DD-PBE0 on HSE06 geometries gives the O_As-Sn_Ga associate in ZB gallium arsenide (charge +1, spin 1/2, about C3v symmetry, nucleus: As with 3 Ga at 2.46 to 2.47 Å and 1 Sn at 2.61 Å, 2.61 Å from the atom with the most spin, mean of 3 alike) (remark: this charge is never the stable one; the isotropic part lacks core polarization) an A_iso(⁷⁵As) of 9.19 MHz and a ⁷⁵As anisotropic HFCC (A∥ − A_iso)/2 of 29.7 MHz. transition-state theory on ωB97M-V//r2SCAN+rVV10 gives the etch step CH2F2(g) → CH2F (on 1 O and 1 Sr) + F (on 2 Sr), with the surface's Ti-O and Sr-O parted (CH2F2 breaking its C-F bond) on bare tetragonal SrTiO3(001), SrO-ended (1.21 nm² cell) (remark: not checked against measurements) a log10 of the pseudo-first-order rate constant in s⁻¹ per free site, from the gas at 1 Torr and 25 °C of -25.3, a log10 of the pseudo-first-order rate constant in s⁻¹ per free site, from the gas at 1 Torr and 250 °C of -13.7, a log10 of the pseudo-first-order rate constant in s⁻¹ per free site, from the gas at 1 Torr and 600 °C of -7.2, a lg(k/s⁻¹) at 25 °C, reactant already adsorbed of -22.9, a lg(k/s⁻¹) at 250 °C, reactant already adsorbed of -7.7 and a lg(k/s⁻¹) at 600 °C, reactant already adsorbed of 0.4. r2SCAN on r2SCAN+rVV10 geometries predicts that the reaction Ge-Se + HF → Ge-F + H-Se of one molecule with one Ge-Se bond in amorphous-phase GeSe (at one 2.4 Å bond picked as typical, with the attacked Ge bonded to 4 Se, and the leaving Se to 2 Ge at an angle of 98° to the bond) (remark: barely checked against measurements; a learned potential made the glass; probably about 0.2 eV too low, to judge by coupled cluster on molecules; the highest of 2 saddles) has an ETS (vs. free gas + empty glass) of 1.26 eV and an activation energy relative to the molecule's lowest-energy state next to the bond of 1.37 eV. RPBE//rev-vdW-DF2 predicts that the reaction MoCp2Cl2* + H* → MoCp2Cl* + HCl* on Mo(110) precovered with 11.4 H per nm² (1.75 nm² cell) (remark: a lower path, on which other bonds change too, may exist; the clean surface was searched harder than the layer; only an estimate, as no saddle converged; it binds differently on the clean surface; the clean surface's cell may differ in width; the clean surface's value is doubtful) has an ETS(covered) − ETS(clean), both relative to the gas phase of 1.36 eV. DFT-r2SCAN gives a Ga atom (bonded to 4 O; 3.21 Å from the defect) at an O vacancy holding one H (charge -1; as H on metal; the missing O was bonded to 1 In, 1 Ga and 1 Zn; nearest metals Ga at 1.6 Å, Zn at 1.7 Å, In at 2.5 Å, Zn at 3.2 Å and Ga at 3.2 Å) in amorphous multicomponent oxide with In, Ga and Zn cations in a mole ratio of 1:2:1 (remark: such values missed their lab check; a learned potential made the glass; metals trap two of the electrons, and in HSE06 such forms are almost never as stable as charge +1) a ⁷¹Ga quadrupolar coupling constant C_Q of 8.8 MHz and a η (EFG) of 0.88. HSE06-D3(BJ)//r2SCAN+rVV10 gives the reaction Hf* + 4 F* + 2 NMe3(g) → Hf vacancy + HfF4(NMe3)2(g) at a top Hf atom (originally bonded to 6 F; already out on the surface, 6.3 Å from its lattice site) on F-terminated m-HfO₂(-111) (18.3 F nm⁻²) (in a rebuilt form of the surface, 1.31 nm² cell) (remark: not checked against measurements; the surface has many rebuilt forms, and lower ones may exist; the surface is metastable, as it has a lower form) a total reaction energy per atom removed of 0.44 eV. DFT-HSE06 gives the Cl_O-Ga_Zr associate in m-zirconia (charge +1, spin 1/2, on the O site with 3 Zr at a mean 2.09 Å, about C1 symmetry, nucleus: Zr with 7 O at 2.06 to 2.37 Å, 2.11 Å from the atom with the most spin) (remark: this charge is never the stable one; the isotropic part is numerically unsure by about 3 MHz; the isotropic part lacks core polarization) a zirconium-91 principal hyperfine coupling (smallest in magnitude) of 9.16 MHz, a ⁹¹Zr hyperfine interaction tensor eigenvalue of second-largest magnitude of 9.94 MHz and a largest-magnitude principal value of the ⁹¹Zr hyperfine tensor of 11.1 MHz. rev-vdW-DF2 predicts that Mo(N(CH3)2)4 adsorbed on Si-terminated tetragonal MoSi2(112) precovered with 4.8 H per nm² (1.65 nm² cell) has a q_Bader(ads) of -0.52 e, a work function shift upon adsorption of -1.37 eV and an ω_max of the adsorbate (harmonic) of 3064 1/cm. DFT-r2SCAN predicts that interstitial H in amorphous In-Si oxide (In:Si = 14:1) (charge -1, as a hydroxyl whose O is bonded to In at 2.21 Å, In at 2.23 Å, with the next O 1.92 Å from H) (remark: a learned potential made the glass; this method's wavenumbers just missed their lab check) has an O-H stretching vibration wavenumber without anharmonic correction of 3352 1/cm, an O–H bond length of 0.984 Å and a QTAIM charge of H of 0.59 e. HSE06 on r2SCAN+rVV10 geometries gives centrosymmetric orthorhombic (Pbcn) HfO₂ with Ba dopants on 3.12% and Mo dopants on 3.12% of the metal sites (stress-free, one quasi-random Hf30BaMoO64 cell) (remark: not checked against measurements) a highest occupied level relative to that of the polar Pca2_1 phase, aligned at the anions of -0.41 eV and a CBM relative to the polar Pca21 phase's CBM, anion-aligned of 0.31 eV. rev-vdW-DF2 gives the reaction NH* + O* → OH* + N* on Pt(111) (remark: not checked against measurements) a reaction energy relative to isolated adsorbed species, without coadsorbate interactions of 0.38 eV. harmonic transition-state theory on rev-vdW-DF2 gives the reaction Ir(EtCp)(chd)* → Ir(EtCp)* + chd* on Ir(100) (chd: 1,3-cyclohexadiene) (remark: this method missed its lab check on barriers; a much lower path may exist; DFT didn't follow the whole path) a log10 of the site-normalized backward rate constant in s⁻¹ at unit coverages, 300 °C of -45.7 and a log10 γ at 300 °C, γ = reaction probability per gas-surface collision of -12.9.